Q: What does RPBE give for diffusion of the pair of substitutional Co and a vacancy on Ni sites along the Σ3 (111)[1-10] symmetric tilt grain boundary in CsCl-type NiAl (remark: not checked against measurements)?
A: The defect segregation energy, E_seg, from the NiAl bulk to the boundary (negative for attraction) is -0.17 eV.